DFT-r2SCAN gives Ba3P2F4 in No. 123 a V/N of 23.6 A^3/atom.
DFT-r2SCAN predicts that Sc2In2N3 in P-3m1 has a V/N of 15.2 A^3/atom.